Within PBEsol, substitutional Ga on the Nb site (12-fold site) in tetragonal Nb$_3$B$_2$ in P4/mbm, no. 127 (1 out of 18) is found to have a density of states within about 0.4 eV of the Fermi energy of 0.339 states/eV per atom.

Within Stillinger-Weber (force field), tetragonal ordered Hg$_{0.4}$Zn$_{0.6}$S$_{0.8}$Se$_{0.2}$ in I$\bar{4}$m2, no. 119 is found to have an isotropic shear modulus μ (Hill approximation) of 26.52 GPa, an E$_{VRH}$ of 71.45 GPa, an elastic stiffness c11 of 119.5 GPa, an elastic stiffness c12 of 51.01 GPa, an elastic stiffness c13 of 62.93 GPa and an elastic stiffness c33 of 107.7 GPa.